| Crystal | System | Functional | Remark | Core-level Co 2p3/2 binding energy (from the Fermi level, calibrated to one measured line) [eV] |
|---|---|---|---|---|
| bare Co(0001) | surface Co atom (bonded to 9 Co, and to Cl of the adsorbate; 0.1 Å above the adsorbate-free surface's top heavy atom; one of 3 alike) beside adsorbed atomic Cl, coverage 1.19 per nm² | RPBE ΔSCF on r2SCAN+rVV10 geometries | its calibration, in a metal, may not carry over; about the mean of a spin-split line | 778.09 |
| bare Cu(111) slab | Co atom (in C6H5CoO; bonded to 6 C, and to 3 Cu of the surface) of the adsorbed product of the step CoCp(CO)2 → Co(C5H5)(CO)* + CO*, coverage 1.14 per nm² | r2SCAN ΔSCF on r2SCAN+rVV10 geometries | its lab check passed, but had no case like this; not fully relaxed in its magnetic state; its calibration, in a metal, may not carry over; the product may have lower forms; less sure for a transition metal in a compound | 778.54 |
| bare CoSi2(111), ending in a Si-Co-Si trilayer | surface Co atom (bonded to 7 Si, and to Hf of the adsorbate; 0.5 Å below the adsorbate-free surface's top heavy atom) beside intact adsorbed HfI4, coverage 0.91 per nm² | PBEsol ΔSCF on r2SCAN+rVV10 geometries | its lab check passed, but had no case like this; its calibration, in a metal, may not carry over; at best metastable, as a reacted form is lower | 778.77 |
| clean cubic TaN(100) in a distorted geometry | Co atom (bonded to 4 C, and to N and 2 Ta of the surface) of intact adsorbed CoCp2, coverage 0.65 per nm² | PBEsol ΔSCF on r2SCAN+rVV10 geometries | its lab check passed, but had no case like this; the thin slab distorts; the surface is metastable, as it has a lower form; partly dissociated, with a bond stretched by over 18%; the slab is probably too thin, so it may be 0.4 eV off; its calibration, in a metal, may not carry over; less sure for a transition metal in a compound | 778.05 |
| clean (100) surface of TiN | Co atom (in C11H10Co2O5; bonded to 5 C and Co, and to Ti of the surface) of the adsorbed product of the step CCTBA → CO* + C11H10Co2O5* (CCTBA dissociates at its Co-C bond), coverage 0.86 per nm² | RPBE ΔSCF on r2SCAN+rVV10 geometries | its lab check passed, but had no case like this; its calibration, in a metal, may not carry over; the product may have lower forms; less sure for a transition metal in a compound | 780.03 |